Simulation summary

DFT-PBE run on In5PSb4 (#160), strained +6.75% in shear between [0001] and [1-100] finished: E(ε) − E(0) = 8.507 meV per atom, τ = 1.150 GPa
DFT-HSE06 run on VSe2, atomically thin sheet (remark: doubtful) finished: net magnetic moment μ = 0.36 μB/atom
r²SCAN+D3(BJ) run on Pt4SSe4Te3 (#8) finished: ΔHf = -0.41 eV/atom
GW (G0W0@PBE) run on KLaTi2O6 (#123) finished: calculated minimum direct band gap = 3.561 eV
DFT-PBE run on Cu2Bi (#194), P = 6 GPa finished: DOS within ~0.2 eV of EF = 0.366 states/eV per atom
DFT-PBEsol run on Ga6Al2P7As (#156) finished: hole conductivity effective mass (directional harmonic mean) = 0.321 mₑ
DFT-PBEsol run on In5GaNAs5 (#8), +1.5% [001] uniaxial strain finished: volume per atom = 24.8 A^3/atom
DFT-PBEsol run on Zr6NiZn (#200) finished: DOS within ~0.2 eV of EF = 1.284 states/eV per atom
HSEsol run on In3GaSe4 (#121), fixed In3GaTe4 cell finished: calculated minimum direct band gap = 0.530 eV
DFT-PBEsol run on Cd5S3Se2 (R3m), +3% biaxial strain in the (0001) plane finished: unit-cell edge length a = 4.320 Å, unit-cell edge length c = 50.10 Å, mass per unit volume = 5.021 g/cm3, average nearest-neighbor distance = 2.567 Å, shortest Cd–X distance (X in the first shell) = 2.534 Å, distance from Cd to its farthest first-shell neighbor = 2.646 Å
HSE06@PBE run on Ga3TeS2, atomically thin sheet, uniaxial strain εyy = +3%, y in-plane and ⊥ shortest lattice vector finished: ionization potential (IP) = 6.01 eV
DFT-r2SCAN run on HfGe2SiO8 (#47), fixed HfSn2SiO8 cell finished: hole conductivity effective mass (directional harmonic mean) = 1.949 mₑ